Simulation summary

Calculations on Si2Te2I (P-1) with r2SCAN+rVV10 yield an effective hole mass for density of states calculations of 0.75 m_0, a 300 K effective density of valence-band states N$_{V}$ of 1.6e+19 cm^-3 and an E(VB) − E(VB−1) of 0.68 eV.

Calculations on Sr(SH)Cl (C2/m) with r2SCAN+rVV10 yield an effective hole mass for density of states calculations of 8.4 m_0, a 300 K effective density of valence-band states N$_{V}$ of 6.1e+20 cm^-3 and an E(VB) − E(VB−1) of 0.33 eV.

Calculations on NiTeO4 (P2/m) with r2SCAN+U+rVV10 yield an effective hole mass for density of states calculations of 8.1 m_0, a 300 K effective density of valence-band states N$_{V}$ of 5.8e+20 cm^-3 and a VB1–VB2 splitting in the spin channel of the VBM of 0.38 eV.

With r2SCAN+rVV10, we obtain for NpGeI$_{6}$ (C2/m, No. 12) an effective hole mass for density of states calculations of 1.4 m_0, a 300 K effective density of valence-band states N$_{V}$ of 4.1e+19 cm^-3 and a VB1–VB2 splitting in the spin channel of the VBM of 0.26 eV.

With r2SCAN+rVV10, we obtain for FeOCl-type zirconium nitride iodide an effective hole mass for density of states calculations of 0.70 m_0, a 300 K effective density of valence-band states N$_{V}$ of 1.5e+19 cm^-3 and an E(VB) − E(VB−1) of 0.15 eV.

Calculations on VIBr (P21/m) with r2SCAN+U+rVV10 yield an effective hole mass for density of states calculations of 11 m_0, a 300 K effective density of valence-band states N$_{V}$ of 8.8e+20 cm^-3 and a VB1–VB2 splitting in the spin channel of the VBM of 0.00 eV.

Calculations on TlPdCl6 (C2/m) with r2SCAN+rVV10 yield an effective hole mass for density of states calculations of 13 m_0, a 300 K effective density of valence-band states N$_{V}$ of 1.2e+21 cm^-3 and a VB1–VB2 splitting in the spin channel of the VBM of 0.00 eV.

Calculations on aluminum oxychloride (AlOCl) (Pca2$_{1}$, No. 29) with r2SCAN+rVV10 yield an effective hole mass for density of states calculations of 3.0 m_0, a 300 K effective density of valence-band states N$_{V}$ of 1.3e+20 cm^-3 and an E(VB) − E(VB−1) of 0.05 eV.

With r2SCAN+rVV10, we obtain for AgP$_{3}$Se$_{6}$ (C2, No. 5) an effective hole mass for density of states calculations of 0.77 m_0, a 300 K effective density of valence-band states N$_{V}$ of 1.7e+19 cm^-3 and an E(VB) − E(VB−1) of 0.46 eV.

Calculations on NaC$_{6}$O$_{2}$Br$_{4}$ (P2$_{1}$/c, No. 14) with r2SCAN+rVV10 yield an effective hole mass for density of states calculations of 8.2 m_0, a 300 K effective density of valence-band states N$_{V}$ of 5.9e+20 cm^-3 and a VB1–VB2 splitting in the spin channel of the VBM of 0.00 eV.

With r2SCAN+rVV10, we obtain for ytterbium(III) bromide (YbBr$_{3}$) (C2/m, No. 12) an effective hole mass for density of states calculations of 3.8 m_0, a 300 K effective density of valence-band states N$_{V}$ of 1.9e+20 cm^-3 and a VB1–VB2 splitting in the spin channel of the VBM of 0.00 eV.

Calculations on Er(IO$_{3}$)$_{3}$·2H$_{2}$O (P$\bar{1}$, No. 2) with r2SCAN+rVV10 yield an effective hole mass for density of states calculations of 7.9 m_0, a 300 K effective density of valence-band states N$_{V}$ of 5.6e+20 cm^-3 and an E(VB) − E(VB−1) of 0.00 eV.

Calculations on NiTeSe2 (P21) with r2SCAN+rVV10 yield an effective hole mass for density of states calculations of 2.0 m_0, a 300 K effective density of valence-band states N$_{V}$ of 7e+19 cm^-3 and an E(VB) − E(VB−1) of 0.41 eV.

Calculations on C$_{2}$H$_{7}$O$_{8}$P$_{2}$Yb (P$\bar{1}$, No. 2) with r2SCAN+rVV10 yield an effective hole mass for density of states calculations of 4.2 m_0, a 300 K effective density of valence-band states N$_{V}$ of 2.2e+20 cm^-3, a VB1–VB2 splitting in the spin channel of the VBM of 0.02 eV and a magnitude of the VBM offset between spin channels of 0.01 eV.

With r2SCAN+rVV10, we obtain for Y$_{2}$BiGaS$_{6}$ (P2$_{1}$/m, No. 11) an effective hole mass for density of states calculations of 1.8 m_0, a 300 K effective density of valence-band states N$_{V}$ of 6.2e+19 cm^-3 and an E(VB) − E(VB−1) of 0.17 eV.

With r2SCAN+rVV10, we obtain for CuZnCl$_{3}$ (C2/m, No. 12) an effective hole mass for density of states calculations of 7.3 m_0, a 300 K effective density of valence-band states N$_{V}$ of 5e+20 cm^-3 and an E(VB) − E(VB−1) of 0.08 eV.

With r2SCAN+rVV10, we obtain for C4H6CdO6 (P-1) an effective hole mass for density of states calculations of 10 m_0, a 300 K effective density of valence-band states N$_{V}$ of 8.1e+20 cm^-3 and an E(VB) − E(VB−1) of 0.02 eV.

Calculations on silicon diarsenide (SiAs$_{2}$) (C2/m, No. 12) with r2SCAN+rVV10 yield an effective hole mass for density of states calculations of 0.76 m_0, a 300 K effective density of valence-band states N$_{V}$ of 1.7e+19 cm^-3 and an E(VB) − E(VB−1) of 0.72 eV.

With r2SCAN+rVV10, we obtain for AgTcCl$_{4}$ (P$\bar{1}$, No. 2) an effective hole mass for density of states calculations of 7.6 m_0, a 300 K effective density of valence-band states N$_{V}$ of 5.3e+20 cm^-3 and a VB1–VB2 splitting in the spin channel of the VBM of 0.00 eV.

Calculations on C$_{8}$H$_{7}$CuO$_{2}$S (Pc, No. 7) with r2SCAN+rVV10 yield an effective hole mass for density of states calculations of 1.4 m_0, a 300 K effective density of valence-band states N$_{V}$ of 4e+19 cm^-3 and an E(VB) − E(VB−1) of 1.06 eV.

Calculations on AuSbSe (Pca2$_{1}$, No. 29) with r2SCAN+rVV10 yield an effective hole mass for density of states calculations of 1.9 m_0, a 300 K effective density of valence-band states N$_{V}$ of 6.4e+19 cm^-3 and an E(VB) − E(VB−1) of 0.31 eV.

Calculations on Gd[B(OH)$_{4}$](SO$_{4}$)·2H$_{2}$O (P2$_{1}$/m, No. 11) with r2SCAN+rVV10 yield an effective hole mass for density of states calculations of 10 m_0, a 300 K effective density of valence-band states N$_{V}$ of 8.1e+20 cm^-3, a VB1–VB2 splitting in the spin channel of the VBM of 0.00 eV and a magnitude of the VBM offset between spin channels of 0.02 eV.

With r2SCAN+rVV10, we obtain for LiTc2Br8 (P1) an effective hole mass for density of states calculations of 11 m_0, a 300 K effective density of valence-band states N$_{V}$ of 8.9e+20 cm^-3 and a VB1–VB2 splitting in the spin channel of the VBM of 0.66 eV.

With r2SCAN+rVV10, we obtain for MoO2Br2 (Cc) an effective hole mass for density of states calculations of 4.6 m_0, a 300 K effective density of valence-band states N$_{V}$ of 2.5e+20 cm^-3 and an E(VB) − E(VB−1) of 0.02 eV.

Calculations on ZnMoTeO$_{6}$ (P2$_{1}$2$_{1}$2, No. 18) with r2SCAN+rVV10 yield an effective hole mass for density of states calculations of 11 m_0, a 300 K effective density of valence-band states N$_{V}$ of 9.3e+20 cm^-3 and an E(VB) − E(VB−1) of 0.00 eV.

Calculations on strontium tetrachloroaluminate (SrAl$_{2}$Cl$_{8}$) (P2/c, No. 13) with r2SCAN+rVV10 yield an effective hole mass for density of states calculations of 5.2 m_0, a 300 K effective density of valence-band states N$_{V}$ of 3e+20 cm^-3 and an E(VB) − E(VB−1) of 0.00 eV.

Calculations on InNbOCl$_{4}$ (C2, No. 5) with r2SCAN+rVV10 yield an effective hole mass for density of states calculations of 1.3 m_0, a 300 K effective density of valence-band states N$_{V}$ of 3.6e+19 cm^-3 and an E(VB) − E(VB−1) of 1.50 eV.

With r2SCAN+rVV10, we obtain for Si2As2O7 (P-1) an effective hole mass for density of states calculations of 9.1 m_0, a 300 K effective density of valence-band states N$_{V}$ of 6.9e+20 cm^-3 and an E(VB) − E(VB−1) of 0.01 eV.

Calculations on Ga(HF$_{2}$)F$_{2}$ (C2/c, No. 15) with r2SCAN+rVV10 yield an effective hole mass for density of states calculations of 16 m_0, a 300 K effective density of valence-band states N$_{V}$ of 1.6e+21 cm^-3 and an E(VB) − E(VB−1) of 0.00 eV.

With r2SCAN+rVV10, we obtain for CuSeCl (Cmce, No. 64) an effective hole mass for density of states calculations of 4.2 m_0, a 300 K effective density of valence-band states N$_{V}$ of 2.2e+20 cm^-3 and a VB1–VB2 splitting in the spin channel of the VBM of 0.00 eV.

Calculations on TlNbOCl$_{4}$ (C2, No. 5) with r2SCAN+rVV10 yield an effective hole mass for density of states calculations of 1.0 m_0, a 300 K effective density of valence-band states N$_{V}$ of 2.6e+19 cm^-3 and an E(VB) − E(VB−1) of 0.71 eV.

Calculations on AgNbCl$_{6}$ (C2/m, No. 12) with r2SCAN+rVV10 yield an effective hole mass for density of states calculations of 3.2 m_0, a 300 K effective density of valence-band states N$_{V}$ of 1.4e+20 cm^-3 and an E(VB) − E(VB−1) of 0.48 eV.